According to PBE, a sheet of WMoSe4 (Pmmn) (1 layer) has a conduction band minimum below the vacuum level of 3.65 eV.

According to PBEsol, ordered Ge0.5Si0.5O2 (100) (Cmmm) (film thickness 12.1 Å) has a conduction band minimum below the vacuum level of 5.23 eV.

At the PBE+D3(BJ) level, a 2D slab of AgP2BiSe6 (R-3) (thickness of 2 layers) shows a cleavage energy of 0.37 J/m2.

At the HSE06@PBE level, a sheet of Sb2Se3 (Pnma) (1 layer) shows a conduction band minimum below the vacuum level of 4.11 eV. Measurements on Sb2Se3 (Pnma) find an electron affinity of 4.15 eV.

At the PBEsol level, FeGa3 (100) (P42/mnm) (film thickness 12.4 Å) (remark: doubtful) shows an electron work function of 4.25 eV.

According to HSE06, the (11-20) surface of Ba2ScTaS6 (R-3) (14.1 Å film) has a conduction band minimum below the vacuum level of 4.73 eV.

According to rev-vdW-DF2, ordered GeSe0.75Te0.25 (Cmc21) has a volume of 24.9 A^3/atom.

According to PET-OMat-S (machine-learned potential), TiVO4 (100) (I-4m2) (film thickness 5.7 Å) has a γ_surf of 0.62 J/m2.

At the PBEsol level, the (10-10) surface of wurtzite AlN (P63mc) (8.1 Å film) shows a VBM depth below vacuum of 5.71 eV. Experimentally, AlN (P63mc) has an ionisation energy of 9.5 eV (air-exposed epitaxial film, unchanged after sputter and anneal, synchrotron ARUPS).

According to HSE06@PBE, Na2CdSnS4 (001) (I-42m) (film thickness 9.9 Å) has a calculated electronic band gap of 1.28 eV.

According to PBE, Ga2TeS2 (P1) has a crystallographic density Dx of 4.072 g/cm³, an average nearest-neighbor distance of 2.371 Å, a unit-cell edge length a of 6.729 Å, a b of 7.150 Å, a unit-cell edge length c of 7.300 Å and a S–neighbour distance averaged over the 2 closest atoms of 2.333 Å.

According to PBEsol, Ti2AgCu (110) (P4mm) (film thickness 4.5 Å) has a density of states within about 0.2 eV of the Fermi energy of 1.286 states/eV per atom.

According to HSE06@PBE, ordered Sn0.5Ge0.5O2 (010) (P21/c) (film thickness 4.7 Å) has a VBM depth below vacuum of 9.54 eV.

At the PBEsol level, O-site N (NO) in CeRuPO (P4/nmm) (doped with 25% nitrogen) shows a maximum local spin moment of 0.298 Bohr magnetons, a density of states within about 0.4 eV of the Fermi energy of 1.053 states/eV per atom and a spin polarization near the Fermi level of 25.27 %.

According to HSE06@PBE, Au2S3 (010) (Fdd2) (film thickness 3.6 Å) (remark: doubtful: the step to a band edge, which was taken from another method's bands, may not hold here) has a calculated electronic band gap of 0.19 eV.

At the PET-OMAD-S+D3(BJ) (machine-learned potential) level, BaSrZnWO6 (F-43m) shows a volume of 12.6 A^3/atom.

At the LAK level, FeB2 (Pnma) shows a calculated electronic band gap of 0.59 eV.

According to Stillinger-Weber (force field), CdHgSTe (P3m1) has a lowest zone-centre optic mode frequency (negative when imaginary) of 60.08 cm^-1.

At the vdW-DF-cx level, fcc Ni (001) (film thickness 3.5 Å) shows an electron work function of 5.17 eV. Experimentally, it has a work function of 5.22 eV ((001) face).

At the LAK level, BaSrHfSnO6 (I-4) (remark: doubtful: it includes the strain energy of another functional's geometry) shows an enthalpy of formation of -3.14 eV per atom.

According to PET-OMat-S (machine-learned potential), a neutral Hg vacancy defect (VHg) in CdHgZn2S4 (P3m1) (32-atom host supercell, chemical potentials taken from the elemental phases) has a defect formation energy of 2.10 eV.

According to PBEsol, the (010) surface of NiCu2 (Immm) (9.0 Å film) (remark: doubtful: it includes the strain energy of another functional's geometry) has a γ_surf of 2.41 J/m2.

According to r²SCAN+rVV10, a thin (001)-oriented layer of ordered PtGe0.5Si0.5 (about 7 Å thick, orientation given in the ordered crystal's axes, with vanadium in place of the outermost germanium) has a net magnetization of 0.28 μ_B/atom.

According to PET-OMAD-S (machine-learned potential), the (11-20) surface of Zn3S2Se (P3m1) (5.8 Å film) has a γ_surf of 0.49 J/m2.